Calculated properties

When an O atom (bonded to O and Si of the surface; accepting an H bond from O) of adsorbed atomic O on silylated SiO2 (α-cristobalite, (101) face) with 2.4 –OSi(CH₃)₃ and 2.4 residual OH per nm² (coverage 0.61 per nm²) is calculated with r²SCAN ΔSCF on r²SCAN+rVV10 geometries (remark: not checked against measurements; one of several forms of this termination; at best metastable, as a reacted form is lower; a bond of the surface opens), the initial-state part of BE(O 1s) − BE(1s of O bonded to 2 H in H2O gas) is 1.63 eV.
We ran r²SCAN ΔSCF on r²SCAN+rVV10 geometries on an O atom (in F4HMoO; bonded to H and Mo; accepting 2 H bonds from O) of the adsorbed product of the step O-MoF5* + H2O → O-MoF4(OH)* + HF (earlier: MoF6 binds at O-H and loses F as HF) on surface-hydroxylated (0001) α-Al2O3 (areal density of bridging OH = 15.3 nm⁻²) (coverage 0.73 per nm²) (remark: not checked against measurements; the product may have lower forms) and found that its initial-state part of BE(O 1s) − BE(1s of O bonded to 2 H in H2O gas) is 0.29 eV.